Calculated properties

compound, system, functional, remark, Hf 4f7/2 core-level shift with respect to the substrate line [eV], "Hf 4f7/2 core-level shift excluding final-state screening, relative to the same line of the substrate [eV]", core-hole screening contribution to the Hf 4f7/2 BE shift relative to the substrate signal [eV]
a-HfO2 with F coverage of 6.7 nm⁻², "surface Hf atom (bonded to 7 O, and to F of the adsorbate; 3.8 Å below the adsorbate-free surface's top heavy atom) beside intact adsorbed F2, adsorbed at an areal density of 0.84/nm²", r2SCAN ΔSCF on r2SCAN+rVV10 geometries, "its lab check passed, but had no case like this; one small patch, and a learned potential made the glass; the surface is metastable, as it has a lower form; partly dissociated, with a bond stretched by over 18%; at best metastable, as a reacted form is lower; less sure for a transition metal in a compound", 0.59, 0.58, 0.01